Calculated properties

## gaseous OsO3F2, name: difluorotrioxoosmium
G0W0@ωB97X-D3(BJ)//ωB97X-D3(BJ) results
remark: not checked against measurements
EB of occupied level 7 (numbered from the HOMO, degenerate levels grouped): 18.4 eV
EB of occupied level 8 (numbered from the HOMO, degenerate levels grouped): 18.4 eV
EB of occupied level 9 (numbered from the HOMO, degenerate levels grouped): 18.9 eV
EB of occupied level 10 (numbered from the HOMO, degenerate levels grouped): 31.2 eV
EB of occupied level 11 (numbered from the HOMO, degenerate levels grouped): 32.2 eV
EB of occupied level 12 (numbered from the HOMO, degenerate levels grouped): 36.8 eV

## MgCl2(10-14) surface, reaction Mg* + dmpe(g) → Mg(dmpe)* (dmpe = 1,2-bis(dimethylphosphino)ethane) at a top Mg atom (originally bonded to 5 Cl), 1.56 nm² cell
RPBE//r²SCAN+rVV10 results
remark: not checked against measurements
ΔE_uptake of the ligand: -0.61 eV